Simulation summary

With HSE06, we obtain for La on Zr's site next to Y on Hf's site in HfZrO4 (space group Pc) (polar orthorhombic phase, Hf and Zr in alternate (001) planes, charge -1, spin 1/2, about C1 symmetry, nucleus: La with 8 O at 2.27 to 2.84 Å, part of the defect, 2.33 Å from the atom with the most spin) (remark: this charge is never the stable one; the isotropic part lacks core polarization) a ¹³⁹La A-tensor principal component (smallest in magnitude) of 56.2 MHz, a lanthanum-139 principal hyperfine constant A2 (second largest in magnitude) of 57.1 MHz and an eigenvalue of the ¹³⁹La hyperfine interaction tensor with the largest absolute value of 204 MHz.
With HSE06, we obtain for Hf on La's site next to interstitial O in hexagonal La2O3 (space group P-3m1) (charge +2, spin 1/2, about C1 symmetry, nucleus: La with 8 O at 2.34 to 3.14 Å, 4.88 Å from the atom with the most spin) (remark: the isotropic part lacks core polarization) a ¹³⁹La A-tensor principal component (smallest in magnitude) of 1.42 MHz, a lanthanum-139 principal hyperfine constant A2 (second largest in magnitude) of 1.62 MHz and an eigenvalue of the ¹³⁹La hyperfine interaction tensor with the largest absolute value of 14.5 MHz.